DFT results

LaScNi₂Ge₂ (space group P3̄m1, No. 164); r2SCAN meta-GGA; bulk modulus B_0: 110 GPa